Calculated properties

Formula & System & Theory & Remark & Infrared intensity (per cell, summed over both in-plane directions) [km/mol] \\
\hline
low-cristobalite SiO$_2$(101) (single-silanol coverage: 4.9 nm⁻²) & band of the skeletal bend at N bonded to two C and Hf (mixed with the Hf-N stretch of N bonded to two C and Hf; rock of CH3 bonded to N; one mode per cell) at the reacting site after the step O-H* + HfCp(NMe2)3 → O-Hf(NMe2)3* + CpH, supercell cross-section 1.6 nm² & DFT (PBEsol) & not checked against measurements; the product may have lower forms; rough, from few k-points & 31 \\